First-principles data

| crystal | system | functional | volume/cation [Å³] |
|---|---|---|---|
| boron and gadolinium co-doped zinc blende AlN, 4.17 at.% B and 4.17 at.% Gd on the cation sublattice | σ = 0, single SQS configuration, Al<sub>44</sub>B<sub>2</sub>Gd<sub>2</sub>N<sub>48</sub> | r2SCAN+rVV10 | 20.94 |